Calculated properties

DFT-HSE06 gives Ag at an interstitial site in 4H-SiC (remark: a lower state may be missing; less sure for a partly filled d or f shell; the host's gap may be too narrow; this method missed its lab check) a double donor level (2+/1+) above Ev of 0.38 eV and a double donor level (2+/1+) below Ec of 2.76 eV.
DD-r2SCAN gives Ag replacing Ga in GaN (N↑ − N↓ equivalent to 2 μB at q = 0 and 1 μB at q = -1) an acceptor level (0/1-) above Ev of 1.47 eV and an acceptor level (0/1-) below Ec of 2.22 eV.
DD-RSH-CAM predicts that Cl replacing P in zinc-blende BP [F-43m, No. 216] has a double donor level (2+/1+) above Ev of 0.74 eV, a double donor level (2+/1+) below Ec of 1.22 eV, a donor level (1+/0) above Ev of 1.39 eV and a donor level (1+/0) below Ec of 0.57 eV.
r2SCAN+rVV10 + spin-orbit coupling gives a vacancy of Sn in free-standing monolayer SnSe (puckered) (remark: depends on the cell's size; one charge is never the lowest in HSE06 (negative U); such values missed their lab check) an acceptor level (0/1-) above Ev of 0.33 eV, an acceptor level (0/1-) below Ec of 0.97 eV and an absolute (0/-1) transition level (vacuum level = 0) of -4.32 eV.
r2SCAN+rVV10 gives Ti-substitutional Re in freestanding ML TiS3 (remark: depends on the cell's size; the carrier is lower when delocalised; such values missed their lab check) an acceptor level (0/1-) above Ev of 1.28 eV, an acceptor level (0/1-) below Ec of -0.76 eV and an absolute (0/-1) transition level (vacuum level = 0) of -4.31 eV.
r2SCAN+rVV10 + spin-orbit coupling gives 1T-PtSe2 (monolayer, free-standing), defect: Se adatom (remark: depends on the cell's size; such values missed their lab check) a donor level (1+/0) above Ev of -0.50 eV, a donor level (1+/0) below Ec of 1.90 eV, an absolute (+1/0) transition level (vacuum level = 0) of -6.26 eV, an acceptor level (0/1-) above Ev of 1.75 eV, an acceptor level (0/1-) below Ec of -0.35 eV and an absolute (0/-1) transition level (vacuum level = 0) of -4.00 eV.
DFT-HSE06 predicts that the complex formed by Fe at an interstitial site and H at an interstitial site in Si (spin-polarized, total moment 3 μB at charge state +2 and 2 μB at charge state +1, not the lowest-energy structure but a metastable one at charge state +2) has a double donor level (2+/1+) above Ev of 0.10 eV and a double donor level (2+/1+) below Ec of 1.04 eV.
dielectric-dependent range-separated hybrid r2SCAN gives Br_S in free-standing monolayer 1T-PtS2 (remark: such values missed their lab check) a donor level (1+/0) above Ev of 1.58 eV, a donor level (1+/0) below Ec of 1.58 eV, an absolute (+1/0) transition level (vacuum level = 0) of -5.69 eV, an acceptor level (0/1-) above Ev of 2.59 eV, an acceptor level (0/1-) below Ec of 0.57 eV and an absolute (0/-1) transition level (vacuum level = 0) of -4.67 eV.
DFT-HSE06 predicts that Mo at an interstitial site in YAG (Y3Al5O12) [Ia-3d, No. 230] (remark: a lower state may be missing; less sure for a partly filled d or f shell; the host's gap may be too narrow; this method missed its lab check) has a transition level (5+/4+) above Ev of 1.37 eV, a transition level (5+/4+) below Ec of 4.92 eV, a transition level (4+/3+) above Ev of 2.64 eV, a transition level (4+/3+) below Ec of 3.66 eV, a triple donor level (3+/2+) above Ev of 3.93 eV and a triple donor level (3+/2+) below Ec of 2.36 eV.
r2SCAN with HSE06 band edges gives B at an interstitial site in HfZrO4 [P-1, No. 2] (ordered alloy) (remark: a lower state may be missing; the host's gap may be too narrow) a transition level (3+/1+) above Ev of 3.76 eV and a transition level (3+/1+) below Ec of 1.62 eV.
DD-r2SCAN predicts that the complex formed by Sn replacing Si and an O monovacancy in quartz (SiO2) [P3221, No. 154] (N↑ − N↓ equivalent to 1 μB at q = -1 and 0 μB at q = -2) (remark: the same atoms are lower as another defect) has a double acceptor level (1-/2-) above Ev of 9.08 eV and a double acceptor level (1-/2-) below Ec of 1.50 eV.
DFT-HSE06 gives Ti replacing Hf in HfO2 [Pca21, No. 29] (N↑ − N↓ equivalent to 1 μB at q = +1 and 0 μB at q = 0) (remark: the same atoms are lower as another defect; the host itself traps this carrier about as well) a donor level (1+/0) above Ev of 0.51 eV and a donor level (1+/0) below Ec of 5.58 eV.